gas-phase reaction ZrCl3(iPr-amd) → ZrCl3 + iPr-amd, iPr-amd: N,N'-diisopropylacetamidinato
functional: PBE0-D3(BJ)
shortest Zr-N bond length to the leaving ligand in the reactant: 2.177 Å
r_max(Zr–N), leaving ligand, reactant: 2.193 Å
Wiberg-Mayer bond order to the leaving group (total): 1.16
Bader fragment charge of the leaving ligand before dissociation: -0.52 e
D_e (frozen fragment geometries): 544 kJ/mol